Computed values

ordered InAs0.25P0.75 (Amm2), (0 0 1)-oriented surface, terminated by a half layer of In over AsP, from the bulk band edges by HSE → ionization energy 5.0 eV
La2Cu2O5 (Pbam) by r²SCAN → nearest neighbours (Cu–O) 1.90 Å, nearest neighbours (La–O) 2.44 Å